Computed values

| crystal | symmetry | theory | bulk elastic modulus [GPa] |
|---|---|---|---|
| BiYBa | I4/mmm, no. 139 | r2SCAN+rVV10 | 37 |